First-principles data

formula & symmetry & case & functional & remark & result \\
\hline
reaction CH* → C* + H* on Ni/Si-terminated NiSi(111) precovered with 7.8 Si per nm² & - & 1.16 nm² cell & optB88-vdW//rev-vdW-DF2 & the same calculation in rev-vdW-DF2 missed its lab check on clean surfaces' barriers; the surface itself rearranges & activation barrier relative to the adsorbed reactant 2.13 eV; reverse barrier referenced to the products adsorbed separately 1.66 eV \\
a-In–Ga–Zn–O with cation ratio In:Ga:Zn = 3:1:2 & - & O atom (bonded to 2 In and 2 Zn; 2.37 Å from the defect) at interstitial H (charge -1; as H on metal; nearest metals In at 1.7 Å, Zn at 2.4 Å, Zn at 2.4 Å, Zn at 2.5 Å and In at 2.8 Å) & HSE06 on r2SCAN geometries & such values missed their lab check; a learned potential made the glass; usually not the lowest form at this charge; the sign means little, as η is near 1 & electric quadrupole coupling constant C_Q of the O-17 nucleus 2.63 MHz \\
cubic AsB & F4̄3m & fluorine replacing arsenic (F_As), neutral, F relaxed off the site, 1e20 defects/cm³ & PBEsol (partly with r2SCAN force constants) + T-matrix and Boltzmann transport & the same calculation in r2SCAN missed its lab check; from a small supercell, whose images affect the defect strongly & κL (300 K, defect mass perturbation only) 233 W/m·K; lattice thermal conductivity at 300 K with defect scattering from force-constant changes only 91.3 W/m·K \\
clean β-Si₃N₄(0001) surface & - & band of the symmetric C-H stretch of CH3 bonded to C (3 modes per cell) at the reacting site after the step Hf(NEtMe)4 → Hf(NEtMe)3* + NEtMe*, 1.5 nm² cell & r2SCAN+rVV10 & not checked against measurements; the product may have lower forms & per-cell infrared absorption intensity for light polarized normal to the surface 39 km/mol \\
F-terminated m-HfO₂(1̄11) (18.3 F nm⁻²) & - & reaction Hf* + 4 F* + NH3(g) → Hf vacancy + HfF4(NH3)(g) at a top Hf atom (originally bonded to already come out onto the surface, 6.3 Å from its site, and has 6 F), in a rebuilt form of the surface, 1.31 nm² cell & ωB97M-V//r2SCAN+rVV10 & not checked against measurements; the surface has many rebuilt forms, and lower ones may exist; the surface is metastable, as it has a lower form & overall reaction energy per atom removed 1.84 eV \\
W–Bi pair (neutral atoms, isolated) & - & lowest electronic state found, relative to the separate atoms & scalar-relativistic MP2 & not checked against measurements; lacks spin-orbit coupling, which matters here & interaction potential at an internuclear distance of 1.2 Å 151.3 eV; interaction potential at an internuclear distance of 1.3 Å 100.3 eV; interaction potential at an internuclear distance of 1.4 Å 66.31 eV; interaction potential at an internuclear distance of 1.6 Å 28.41 eV; interaction potential at an internuclear distance of 1.8 Å 10.73 eV; interaction potential at an internuclear distance of 2 Å 2.659 eV \\
gaseous PBr2⁻ & - & singlet, anion of: phosphorus dibromide & ωB97M-V//ωB97X-D3(BJ) & - & singlet-to-triplet electronic energy change 0.43 eV \\
vitreous Si₂N₂O & - & reaction Si-O + NH3 → Si-NH2 + H-O of one molecule with one Si-O bond, at one 1.63 Å bond picked for a low transition state, with the attacked Si bonded to 3 O and 1 N, and the leaving O to 2 Si at an angle of 120° to the bond & transition-state theory on r2SCAN+rVV10 & not checked against measurements; a learned potential made the glass; may be several orders of magnitude too high; the attacked bond doesn't fully break; no tunnelling or back reaction & log10 of the rate constant in s⁻¹ from the pre-reaction complex at 25 °C -6.5; log10 of the number of reactions per bond per second at 25 °C when equilibrated with the gas at 1 bar -6.5 \\
individual Sb atom on a free-standing 1H-WS₂ membrane with a defect cut from its upper face by removing one W and three S atoms bonded to it & - & where it lands from below & r2SCAN+rVV10 & - & Sb Bader charge 0.40 e; site-projected moment of Sb (Hirshfeld scheme) 0.07 μ_B; N↑ − N↓ 1 μ_B; minimum Sb–W distance 2.77 angstrom \\
a-In–Ga–Zn–O with cation ratio In:Ga:Zn = 2:1:2 & - & O atom (bonded to 3 In; 2.75 Å from the defect) at an O vacancy holding two H (charge 0; as two H on metals; the missing O was bonded to 3 In and 1 Ga; nearest metals Ga at 1.9 Å, In at 2.3 Å, In at 2.6 Å, In at 2.6 Å and Ga at 3.3 Å) & HSE06 on r2SCAN geometries & such values missed their lab check; a learned potential made the glass & electric quadrupole coupling constant C_Q of the O-17 nucleus 6.02 MHz \\
AsH₂⁻ + SiH₃ channel of dissociative attachment to AsH₂(SiH₃) in the gas phase & - & - & r2SCAN-D4//ωB97X-D3(BJ) & not checked against measurements & thermochemical threshold Eth(0 K) 1.46 eV \\
Cu2Al3 & P-3m1 & interstitial Cu & r²SCAN & not checked against measurements; a lower path may exist & pressure derivative of the migration enthalpy, ∂Hm/∂p, for hops along c 2.6 Å3; Vineyard prefactor of the jump rate, c-axis hop 78 THz; unstable-mode frequency (magnitude) at the saddle point for diffusion along [001] 1.9 THz \\
isolated W adatom on 1 ML pseudomorphic Ta/W(110) & - & - & r2SCAN+rVV10 & the added element's arrangement is assumed & minimum adatom–Ta distance at the TS of the lowest-barrier hop 2.46 angstrom; hTS of the easiest hop (zero at the clean surface's outermost atom) 1.93 angstrom; Bader charge at the transition state of the lowest-barrier hop -0.54 e; abs(ms) of the adatom from Hirshfeld partitioning, saddle point of the lowest-barrier hop 0.54 μ_B \\
Al₂O₃(0001) (α phase, clean surface) & - & surface Al atom (bonded to 3 O, and to Cl of the adsorbate; 0.4 Å above the adsorbate-free surface's top heavy atom) beside intact adsorbed AlMe2Cl, coverage 0.73 per nm² & PBEsol ΔSCF on r2SCAN+rVV10 geometries & its lab check passed, but had no case like this & Al 2p3/2 core-level shift with respect to the substrate line 0.45 eV \\
cubic AlP & - & beryllium replacing aluminum (Be_Al), charge -1, no free-carrier scattering, 1e20 defects/cm³ & PBEsol (partly with r2SCAN force constants) + T-matrix and Boltzmann transport & the same calculation in r2SCAN missed its lab check on dopants that give free carriers & κL (300 K, defect mass perturbation only) 73.5 W/m·K \\
Sc/Nb co-substituted Pca2₁ HfO₂ (Sc on 3.12% of cation sites, Nb on 3.12% of cation sites) & - & stress-free, one quasi-random Hf30ScNbO64 cell, uniform polarization reversal with the polar and spacer layers swapping roles & HSE06 on r2SCAN+rVV10 geometries & not checked against measurements; may be too low, as this method's own top may lie elsewhere; another path to the same state is lower & polarization reversal barrier 41.6 meV per formula unit \\
gas-phase dissociation TeH(SiMe3)⁺ → TeH + SiMe3⁺ & - & - & ωB97M-V//ωB97X-D3(BJ) & not checked against measurements & E_diss at 0 K 1.09 eV \\
an N dangling bond (backed by three Ga) near the interface of Al2SiO5 on GaN(0001) & - & 1.1 Å into the GaN from interface 2, the N face, (000-1), of GaN against Al2SiO5, total charge 0, reaction: among the atoms of N• + H2, a step that breaks N-H and forms N-H & r2SCAN + harmonic transition-state theory & one path at one site in one model; a more direct path may be much lower; only H's modes are counted; no tunnelling; not checked against measurements & factor by which the forward reaction is faster with hydrogen than with deuterium at 125 °C 1.2; factor by which the forward reaction is faster with hydrogen than with deuterium at 400 °C 1.2; KIE (kH/kD) of the reverse reaction at 125 °C 1.2; KIE (kH/kD) of the reverse reaction at 400 °C 1.2 \\
the gas-phase reaction [In(OEt)3]2 → 2 In(OEt)3 & - & - & a collision-limit estimate on r2SCAN-D4//PBE0-D3(BJ) & not checked against measurements & log10 of an upper bound on the high-pressure rate constant in s⁻¹ at 200 °C -3.9; log10 of an upper bound on the high-pressure rate constant in s⁻¹ at 300 °C 0.5; log10 of an upper bound on the high-pressure rate constant in s⁻¹ at 400 °C 3.5 \\
SiH2Br2 adsorbed on Si/Ti-terminated C54-TiSi2(131) (axes a < b < c) & - & - & rev-vdW-DF2 & this method missed its lab check on binding energies; an adsorbate has partly split; some starts fell apart, so it may be short-lived & harmonic Gibbs free energy of adsorption at 10 Pa and 200 °C -0.72 eV; harmonic Gibbs free energy of adsorption at 10 Pa and 300 °C -0.47 eV; harmonic Gibbs free energy of adsorption at 10 Pa and 400 °C -0.21 eV \\
gas-phase dissociation ZnEt(NiPr2) → ZnEt + NiPr2 & - & - & r2SCAN-D4//ωB97X-D3(BJ) & not checked against measurements & ΔE_diss(0 K) 2.85 eV \\
CoCl2(10-14) & - & reaction Co(CH3CN)2* + 2 Cl* → Co vacancy + CoCl2(CH3CN)2(g) at a top Co atom (originally bonded to 5 Cl), 1.49 nm² cell & ωB97M-V//r2SCAN+rVV10 & not checked against measurements & desorption energy of the volatile etch product 2.89 eV \\
adlayer of dmbd on Ru(10-11) & - & 1.59 nm² cell, dmbd: 2,3-dimethylbutadiene & optB88-vdW//rev-vdW-DF2 & not checked against measurements & average E_ads at 0.6 adsorbates/nm², negative for exothermic adsorption -2.62 eV; average E_ads at 1.3 adsorbates/nm², negative for exothermic adsorption -2.45 eV; average E_ads at 1.9 adsorbates/nm², negative for exothermic adsorption -2.47 eV; average E_ads at 2.5 adsorbates/nm², negative for exothermic adsorption -2.40 eV; average E_ads at 3.2 adsorbates/nm², negative for exothermic adsorption -1.85 eV; average E_ads at 3.8 adsorbates/nm², negative for exothermic adsorption -1.47 eV \\
beta-Ga2O3 & C2/m & vanadium (V, which isn't a vacancy) on Ga's site, on the 4i site with 6 O neighbours at a mean 2.00 Å, with the pure elements as reservoirs & rev-vdW-DF2 with HSE06 band edges & not checked against measurements & formation energy ΔEf with the Fermi level at the center of the bandgap -1.73 eV; ground-state defect charge for EF − EV = Eg/2 1 e \\
aluminum at a Σ13 (431)[1̄11] symmetrical tilt grain boundary in body-centered cubic molybdenum & - & 0.99 solute atoms per nm² & r²SCAN & this method missed its lab check & solute segregation energy from its most stable site in bulk Mo to the most favourable segregation site (negative for exothermic segregation) -0.15 eV \\
low-density a-InGaZnO₄ model with ρ = 5.24 g·cm⁻³ & - & Zn atom (bonded to 3 O and 1 H; to 4 O without the defect; 1.65 Å from the defect) at an O vacancy holding one H (charge -1; as H on metal; the missing O was bonded to 1 Ga and 2 Zn; nearest metals Zn at 1.6 Å, Ga at 1.7 Å, Zn at 2.1 Å, Zn at 2.8 Å and Zn at 3.7 Å) & r²SCAN & such values missed their lab check; a learned potential made the glass; it may ionize in a larger cell; metals trap two of the electrons, and in HSE06 such forms are almost never as stable as charge +1 & C_Q (e²qQ/h) of ⁶⁷Zn -25.3 MHz; ηQ 0.15 \\
the gas-phase dissociation CClBrI2 → CBrI2 + Cl & - & - & r2SCAN-D4//ωB97X-D3(BJ) & not checked against measurements & ΔE_diss(0 K) 2.64 eV \\
the reaction PH* → H* + P* on Al/Co-terminated CoAl(110) & - & - & harmonic transition-state theory on optB88-vdW//rev-vdW-DF2 & the same calculation in rev-vdW-DF2 missed its lab check on barriers; the saddle is mainly another motion than the bond's breaking & log10(kf/s⁻¹) at 200 °C 9.2; log10(kf/s⁻¹) at 300 °C 9.9; log10(kf/s⁻¹) at 400 °C 10.4; common logarithm of the rate constant of the back reaction in s⁻¹ per site, at 300 °C and unit coverages 3.6 \\
SiMe3Cl adsorbed on bare Co(0001) & - & coverage 1.19 per nm², intact & vdW-DF2 & the same calculation in r2SCAN+rVV10 missed its lab check; at best metastable, as a reacted form is lower in r2SCAN+rVV10 & E_ads (negative for stable adsorption) -0.41 eV \\
gas-phase ion-pair formation e⁻ + SeH(tBu) → SeH⁻ + tBu⁺ + e⁻ & - & - & r2SCAN-D4//ωB97X-D3(BJ) & not checked against measurements & thermochemical threshold Eth(0 K) 6.95 eV \\
Ir atom inserted into amorphous SiO₂ & - & mean over cells' lowest sites & PBEsol on r2SCAN geometries & not checked against measurements; a learned potential made the glass; this method may prefer other sites & (+1/+2) defect level above the top of the valence band 0.84 eV; (0/+1) defect level above the top of the valence band 2.23 eV \\
Ni₃Si & Pm3̄m & boron interstitial defect (Bᵢ), under 1 bar each of B2H6 and H2, if no compound forms & RPBE on rescaled r2SCAN geometries & not checked against measurements & base-10 logarithm of the solid solubility of boron at 100 °C in atoms per matrix atom -5.8 \\